Simulation summary

With DFT (r2SCAN), we obtain for hexagonal VWCo6 (space group P-6m2) a magnetization M of 0.36 μ_B/atom. Calculations on monoclinic SiCl4 (space group P21/c) with r2SCAN with spin–orbit coupling yield a r2SCAN band gap with spin-orbit coupling of 6.26 eV. Calculations on orthorhombic Hf3ZrN (space group Immm) with DFT (r2SCAN) yield a V_zz(Zr) of 4.69 ×10²¹ V/m², an asymmetry parameter η of the Zr EFG tensor of 0.13, a modulus of the zirconium nuclear quadrupole coupling e²Qq/h of 20.0 MHz, a highest nuclear quadrupole resonance frequency of zirconium of 5.97 MHz, a V_zz(N) of -0.33 ×10²¹ V/m² and an asymmetry parameter η of the N EFG tensor of 0.65. With r2SCAN+rVV10, we obtain for RaGdCl5 (space group C2/c) a theoretical minimum direct band gap of 3.46 eV and a theoretical band gap with SOC of 3.22 eV. With DFT (r2SCAN), we obtain for monoclinic Na5GaGe2 (space group P21/m) a hole mass along the b-axis of 0.78 m_0, a hole mass 5° off the ab-plane normal of 0.88 m_0 and a hole effective mass at 5 degrees from the crystallographic a direction of 2.1 m_0. Calculations on monoclinic Cs2Rb3OsO6 (space group C2/m) with DFT (r2SCAN) yield a theoretical VBM–CBM gap of 0.14 eV. Calculations on K2B4O7 (space group P-1) with DFT (r2SCAN) yield a m_e* of 0.64 m_0. With DFT (r2SCAN), we obtain for orthorhombic Ta6RhIr5 (space group Immm) an unscreened intraband plasma energy of 6.82 eV, a smallest principal Drude plasma energy ħω_p of 6.14 eV, a lowest plasmon energy of 14.66 eV, a fraction of incident sunlight absorbed by an opaque specimen of 38 %, a visible light transmittance of a 10 nm film of 19 % and a width of the hyperbolic frequency range of 0.00 eV.